DFT results

[optB86b-vdW] a bilayer of α-In2Se3-type In2Te3 (fourfold side down) on α-In2Se3-type In2Te3 (fourfold side up) in AcBbA AcCbA stacking, sites lettered from the bottom, anions in capitals (remark: not checked against measurements; a layer's own planes begin to slip between the stable stackings; sensitive to the choice of valence shells): energy relative to AcBbA BaAcB stacking = 110.62 meV per unit cell